Formula & Space group & Theory & Result \\
\hline
cubic CaLaIrPd & F$\bar{4}$3m & r²SCAN & lanthanum 5d occupation number per atom 2.3; occupied La 5d band center relative to the Fermi level -2.39 eV; lanthanum 4f occupation number per atom 0.2; occupied La 4f band center relative to the Fermi level -1.76 eV; iridium 5d occupation number per atom 8.3; occupied Ir 5d band center relative to the Fermi level -1.71 eV \\
rhombohedral Sc$_2$AlMoO$_6$ & R3 & r²SCAN+U & scandium 3d occupation number per atom 1.2; barycentre of the filled part of the Sc 3d band referenced to the valence band edge E$_v$ -3.97 eV; aluminum 3p occupation number per atom 0.6; barycentre of the filled part of the Al 3p band referenced to the valence band edge E$_v$ -5.08 eV; molybdenum 4d occupation number per atom 4.1; barycentre of the filled part of the Mo 4d band referenced to the valence band edge E$_v$ -2.70 eV \\
monoclinic Ba$_2$NdNbO$_6$ & C2/m & r²SCAN & barium 5p occupation number per atom 5.9; barycentre of the filled part of the Ba 5p band referenced to the valence band edge E$_v$ -10.65 eV; neodymium 5d occupation number per atom 1.4; barycentre of the filled part of the Nd 5d band referenced to the valence band edge E$_v$ -2.17 eV; niobium 4d occupation number per atom 2.5; barycentre of the filled part of the Nb 4d band referenced to the valence band edge E$_v$ -3.00 eV \\
orthorhombic LaFe$_5$Al$_7$ & Imm2 & r²SCAN & lanthanum 5d occupation number per atom 2.7; occupied La 5d band center relative to the Fermi level -2.51 eV; lanthanum 4f occupation number per atom 0.2; occupied La 4f band center relative to the Fermi level -1.75 eV; iron 3d occupation number per atom 6.8; occupied Fe 3d band center relative to the Fermi level -2.48 eV \\
C32H28Cl4CuN6O2 & P-1 & r²SCAN+rVV10 & nitrogen 2p occupation number per atom 3.0; barycentre of the filled part of the N 2p band referenced to the valence band edge E$_v$ -5.50 eV; hydrogen 1s occupation number per atom 0.7; barycentre of the filled part of the H 1s band referenced to the valence band edge E$_v$ -6.09 eV; copper 3d occupation number per atom 9.3; barycentre of the filled part of the Cu 3d band referenced to the valence band edge E$_v$ -2.25 eV \\
monoclinic Cu$_2$HgGeSeS$_3$ & Cm & r²SCAN & germanium 4p occupation number per atom 2.2; selenium 4p occupation number per atom 4.7; barycentre of the filled part of the Se 4p band referenced to the valence band edge E$_v$ -3.61 eV; sulfur 3p occupation number per atom 4.8; barycentre of the filled part of the S 3p band referenced to the valence band edge E$_v$ -4.15 eV \\
triclinic RbGeTaS$_5$ & P$\bar{1}$ & r²SCAN+rVV10 & rubidium 4p occupation number per atom 6.0; barycentre of the filled part of the Rb 4p band referenced to the valence band edge E$_v$ -9.88 eV; germanium 4s occupation number per atom 1.2; barycentre of the filled part of the Ge 4s band referenced to the valence band edge E$_v$ -9.59 eV; germanium 4p occupation number per atom 2.2; tantalum 5d occupation number per atom 3.5 \\
trigonal NiGeIrO$_6$ & P$\bar{3}$1c & r²SCAN+U & iridium 5d occupation number per atom 6.1; barycentre of the filled part of the Ir 5d band referenced to the valence band edge E$_v$ -4.83 eV; oxygen 2p occupation number per atom 4.9; barycentre of the filled part of the O 2p band referenced to the valence band edge E$_v$ -3.68 eV \\
triclinic Mg$_4$Pd$_7$Pt & P$\bar{1}$ & r²SCAN & palladium 4d occupation number per atom 9.5; occupied Pd 4d band center relative to the Fermi level -2.69 eV; platinum 5d occupation number per atom 9.3; occupied Pt 5d band center relative to the Fermi level -2.84 eV \\
orthorhombic Sc$_3$Ge$_2$S & Immm & r²SCAN & sulfur 3p occupation number per atom 4.8; occupied S 3p band center relative to the Fermi level -4.40 eV \\
LaPt2Ge2 & P21/m & r²SCAN & lanthanum 5d occupation number per atom 2.1; occupied La 5d band center relative to the Fermi level -2.87 eV; lanthanum 4f occupation number per atom 0.2; occupied La 4f band center relative to the Fermi level -2.22 eV; platinum 5d occupation number per atom 8.9; occupied Pt 5d band center relative to the Fermi level -3.88 eV \\
NbFeRuIr & Pmmm & r²SCAN & niobium 4d occupation number per atom 4.2; occupied Nb 4d band center relative to the Fermi level -3.35 eV; iron 3d occupation number per atom 6.5; occupied Fe 3d band center relative to the Fermi level -3.03 eV; ruthenium 4d occupation number per atom 7.4; occupied Ru 4d band center relative to the Fermi level -2.70 eV \\
triclinic C$_{12}$H$_{16}$N$_6$O$_{20}$Zn & P$\bar{1}$ & r²SCAN+rVV10 & nitrogen 2p occupation number per atom 1.8; barycentre of the filled part of the N 2p band referenced to the valence band edge E$_v$ -7.88 eV; hydrogen 1s occupation number per atom 0.4; barycentre of the filled part of the H 1s band referenced to the valence band edge E$_v$ -6.93 eV \\
orthorhombic ZrCu & Pnma & r²SCAN & zirconium 4d occupation number per atom 3.2; occupied Zr 4d band center relative to the Fermi level -1.85 eV; copper 3d occupation number per atom 9.6; occupied Cu 3d band center relative to the Fermi level -3.60 eV \\
triclinic C$_{16}$H$_{11}$Cl$_7$CoN$_3$ & P$\bar{1}$ & r²SCAN+rVV10 & hydrogen 1s occupation number per atom 0.7; barycentre of the filled part of the H 1s band referenced to the valence band edge E$_v$ -6.17 eV; chlorine 3p occupation number per atom 5.3; barycentre of the filled part of the Cl 3p band referenced to the valence band edge E$_v$ -2.20 eV \\
L12 Pt$_3$Cd & - & r²SCAN & platinum 5d occupation number per atom 9.1; occupied Pt 5d band center relative to the Fermi level -3.03 eV; cadmium 4d occupation number per atom 10; occupied Cd 4d band center relative to the Fermi level -8.89 eV \\
tetragonal V$_4$AlSn & P4/mmm & r²SCAN & vanadium 3d occupation number per atom 4.0; occupied V 3d band center relative to the Fermi level -1.25 eV; aluminum 3p occupation number per atom 2.5; occupied Al 3p band center relative to the Fermi level -2.63 eV; tin 5s occupation number per atom 1.4; occupied Sn 5s band center relative to the Fermi level -8.23 eV \\
orthorhombic NaLiTe & Pnma & r²SCAN+rVV10 & tellurium 5s occupation number per atom 1.8; barycentre of the filled part of the Te 5s band referenced to the valence band edge E$_v$ -9.81 eV; tellurium 5p occupation number per atom 5.3; barycentre of the filled part of the Te 5p band referenced to the valence band edge E$_v$ -1.36 eV \\
monoclinic Y$_4$PNS$_2$ & P2/m & r²SCAN & yttrium 4d occupation number per atom 1.8; occupied Y 4d band center relative to the Fermi level -3.56 eV; phosphorus 3p occupation number per atom 3.9; occupied P 3p band center relative to the Fermi level -3.42 eV; nitrogen 2p occupation number per atom 4.2; occupied N 2p band center relative to the Fermi level -3.63 eV \\
orthorhombic CaMnO(BO$_3$) & Pnma & r²SCAN+U & manganese 3d occupation number per atom 4.9; barycentre of the filled part of the Mn 3d band referenced to the valence band edge E$_v$ -3.68 eV; boron 2p occupation number per atom 1.0; barycentre of the filled part of the B 2p band referenced to the valence band edge E$_v$ -5.61 eV; oxygen 2p occupation number per atom 5.1; barycentre of the filled part of the O 2p band referenced to the valence band edge E$_v$ -3.76 eV \\
orthorhombic La$_4$CuN & Pmmn & r²SCAN & lanthanum 5d occupation number per atom 2.0; occupied La 5d band center relative to the Fermi level -1.35 eV; lanthanum 4f occupation number per atom 0.1; occupied La 4f band center relative to the Fermi level -1.81 eV; copper 3d occupation number per atom 9.7; occupied Cu 3d band center relative to the Fermi level -3.08 eV \\
LiTl3Sb2Se6 & C2/m & r²SCAN+rVV10 & selenium 4p occupation number per atom 4.5; occupied Se 4p band center relative to the Fermi level -2.53 eV \\
tetragonal LaPt$_4$Sn$_2$ & I4/mcm & r²SCAN & lanthanum 5d occupation number per atom 2.0; occupied La 5d band center relative to the Fermi level -3.09 eV; lanthanum 4f occupation number per atom 0.2; occupied La 4f band center relative to the Fermi level -2.34 eV; platinum 5d occupation number per atom 9.0; occupied Pt 5d band center relative to the Fermi level -3.45 eV \\
trigonal Ti$_3$NbIn$_2$C$_2$ & P3m1 & r²SCAN & indium 5p occupation number per atom 2.3; occupied In 5p band center relative to the Fermi level -2.91 eV; carbon 2p occupation number per atom 3.3; occupied C 2p band center relative to the Fermi level -3.71 eV \\
hexagonal Mg$_{14}$CoSn & P$\bar{6}$m2 & r²SCAN & cobalt 3d occupation number per atom 7.9; occupied Co 3d band center relative to the Fermi level -2.07 eV; tin 5s occupation number per atom 1.9; occupied Sn 5s band center relative to the Fermi level -7.54 eV; tin 5p occupation number per atom 4.1; occupied Sn 5p band center relative to the Fermi level -2.99 eV \\
antifluorite K$_2$O & - & r²SCAN & potassium 3p occupation number per atom 6.0; barycentre of the filled part of the K 3p band referenced to the valence band edge E$_v$ -13.38 eV; oxygen 2p occupation number per atom 5.4; barycentre of the filled part of the O 2p band referenced to the valence band edge E$_v$ -0.29 eV \\
tetragonal Pd$_2$CuZn & P4/mmm & r²SCAN & palladium 4d occupation number per atom 9.5; occupied Pd 4d band center relative to the Fermi level -3.10 eV; copper 3d occupation number per atom 9.8; occupied Cu 3d band center relative to the Fermi level -2.28 eV; zinc 3d occupation number per atom 10; occupied Zn 3d band center relative to the Fermi level -7.34 eV \\
orthorhombic Mg$_2$Ga$_2$Al$_3$ & Cmmm & r²SCAN & gallium 4s occupation number per atom 1.3; occupied Ga 4s band center relative to the Fermi level -6.33 eV; gallium 4p occupation number per atom 2.5; occupied Ga 4p band center relative to the Fermi level -3.63 eV; aluminum 3p occupation number per atom 2.3; occupied Al 3p band center relative to the Fermi level -3.94 eV \\
tetragonal Rh$_4$ZnSi$_2$ & P4/mmm & r²SCAN & rhodium 4d occupation number per atom 8.5; occupied Rh 4d band center relative to the Fermi level -2.80 eV; zinc 3d occupation number per atom 9.9; occupied Zn 3d band center relative to the Fermi level -7.58 eV; silicon 3p occupation number per atom 2.7; occupied Si 3p band center relative to the Fermi level -4.49 eV \\
rhombohedral Sc$_2$Ni$_{15}$Ir$_2$ & R$\bar{3}$m & r²SCAN & scandium 3d occupation number per atom 1.8; occupied Sc 3d band center relative to the Fermi level -2.45 eV; nickel 3d occupation number per atom 8.8; occupied Ni 3d band center relative to the Fermi level -2.21 eV; iridium 5d occupation number per atom 8.1; occupied Ir 5d band center relative to the Fermi level -3.60 eV \\
triclinic Ag$_2$HgAuI$_6$ & P1 & r²SCAN+rVV10 & iodine 5p occupation number per atom 5.4; barycentre of the filled part of the I 5p band referenced to the valence band edge E$_v$ -2.51 eV \\
hexagonal Mg$_2$Be$_3$(PO$_4$)$_3$(OH)·6H$_2$O & P6$_3$ & r²SCAN & hydrogen 1s occupation number per atom 0.4; barycentre of the filled part of the H 1s band referenced to the valence band edge E$_v$ -6.58 eV; phosphorus 3p occupation number per atom 1.1; barycentre of the filled part of the P 3p band referenced to the valence band edge E$_v$ -4.78 eV; oxygen 2p occupation number per atom 5.1; barycentre of the filled part of the O 2p band referenced to the valence band edge E$_v$ -2.91 eV \\